Simulation summary

Crystal	System	Functional	Remark	Electron-impact ionization rate coefficient (Maxwellian electrons, kT = 2 eV) [m³/s]	Electron-impact ionization rate coefficient (Maxwellian electrons, kT = 3 eV) [m³/s]	Electron-impact ionization rate coefficient (Maxwellian electrons, kT = 5 eV) [m³/s]	Electron-impact ionization rate coefficient (Maxwellian electrons, kT = 10 eV) [m³/s]
gaseous C2F3	name: trifluorovinyl radical	binary-encounter-Bethe (BEB) theory on Hartree-Fock orbitals with an ωB97M-V threshold	not checked against measurements	4.9e-17	4.5e-16	3.5e-15	2.4e-14